Simulation summary

According to HSE06, Sr8NbRuO12 (R-3) has a largest local magnetic moment (spin contribution) of 0.831 Bohr magnetons.